{"compound": "Ba3Br4Cl4", "space_group": "C2/m", "method": "r2SCAN+rVV10", "magnetization M [μB/atom]": 0.00}
{"compound": "HgTe", "space_group": "F-43m", "method": "r2SCAN+rVV10", "magnetization M [μB/atom]": 0.00}